formula  symmetry  case  method  remark  result
FeHfAs  P-62m  on the lattice of NbFeAs  PBEsol+DMFT  -  maximum PM-phase persistent d-shell moment 0.531 μB; largest instantaneous d-shell magnetic moment 1.787 μB; ratio of the quasiparticle effective mass to the band mass 1.598
Sb2STe2  P2/m  -  PBEsol+D3  doubtful: the gap is so narrow that the bands may be crossed or inverted  calculated smallest valence-to-conduction band gap at the same k-point 0.280 eV
V3Se4Te2  P3m1  spins alternating (11-20) planes  rev-vdW-DF2  -  magnetization M 0.0 μB/atom
SnAlPd  R3m  -  r²SCAN  -  V/N 19 A^3/atom
Ru5AgCo4  P4/mmm  +1% uniaxial strain along [100]  PBEsol  -  mean density of states in a window of roughly ±0.2 eV centred on EF 1.244 states/eV per atom; spin polarization around the Fermi energy -9.17 %; largest on-site spin moment 0.918 μB; strain energy 1.147 meV per atom; uniaxial stress (tension positive) 3.147 GPa
pyrite-type SiN2  -  -1.2% uniaxial strain along [001]  HSE12  -  calculated smallest valence-to-conduction band gap at the same k-point 7.889 eV
Cu4Au5Ge2Sb  P3m1  -  r²SCAN  doubtful: it includes the strain energy of another functional's geometry  E_form 0.1 eV/atom
Sc3C2  R-3m  at 10 GPa  SCAN+rVV10  -  calculated electronic band gap 0.0 eV